Calculated properties

Calculations on the band of the O-H stretch of weakly hydrogen-bonded OH bonded to Si (3 modes per cell) at the reacting site after the step O-SiMe3* + Al2Me6 → O-Al2Me5* + SiMe4 (earlier: SiMe3(NMe2) binds at O-H and loses NMe2 as HNMe2) on SiO<sub>2</sub>(101) (α-cristobalite, 4.9 single silanols/nm²) (1.6 nm² surface cell) with r2SCAN+rVV10 (remark: such values missed their lab check in r2SCAN+rVV10; the product may have lower forms; rough for a hydrogen-bonded group) yield an anharmonic frequency (Morse estimate) of 3522 cm^-1.

With r2SCAN+rVV10, we obtain for the band of the less bonded S-H stretch of hydrogen-bonded SH2 bonded to Zn (the higher in wavenumber of 2 such; one mode per cell) at the reacting site after the step S-H* + SiMe3(NMe2) → S-SiMe3* + HNMe2 on zinc-blende ZnS(110) with 1 ML of H<sub>2</sub>S (one per surface Zn), one-third dissociated into SH and H (1.2 nm² surface cell) (remark: the product may have lower forms; rough for a hydrogen-bonded group) an anharmonic frequency (Morse estimate) of 2367 cm^-1.